DFT results

At the optB88-vdW level, Ti3GeN2 in P63/mmc, no. 194 shows a DOS near EF (about ±0.4 eV) of 0.469 states/eV per atom.
At the r2SCAN+rVV10 level, Ta2VCo3 in R-3m, no. 166 shows a DOS near EF (about ±0.4 eV) of 1.006 states/eV per atom.